First-principles data

Calculations on ordered MnAl1.5Ga1.5 (No. 21) with PBEsol yield an aggregate shear-wave velocity VS of 3.286 km s⁻¹ and a Debye temperature (elastic) of 454.2 K. With HISS, we obtain for the point defect V_{Mo} (q = 0) (next to 8 W) in Mo4 Ta1 W3 (No. 47) (32-atom cell) a D(E) averaged from about 0.4 eV below to about 0.4 eV above EF of 0.371 states/eV per atom. With PBEsol, we obtain for a (100) thin film of Au3 Pd8 (about 8 Å thick ({510} on the underlying cubic axes), with Ni for the outermost Pd) an electron work function of 5.1 eV. With r2SCAN, we obtain for the point defect Al_{Ag} (q = 0) in Ag1 Al4 Cu2 Ir1 (No. 156) (32-atom cell) a D(E) averaged from about 0.4 eV below to about 0.4 eV above EF of 0.229 states/eV per atom. With PBEsol, we obtain for Ni1 Pt1 Zr2 (No. 31) a V/N of 18 A^3/atom. Calculations on the point defect Ga_{Cu} (q = 0) in Cu4 Ga8 Y1 (No. 12) (26-atom cell, from the pure elements) with PBEsol yield a defect formation enthalpy ΔHf of 1.0 eV. Calculations on Sr3PtAlIn2Sn2 (Amm2) with LDA (remark: doubtful: it includes the strain energy of another functional's geometry) yield an E_form of -0.6 eV per atom. With rev-vdW-DF2, we obtain for Zn2Sn2P2BiSb (P1) (remark: doubtful: it includes the strain energy of another functional's geometry) an E_form of -0.1 eV per atom.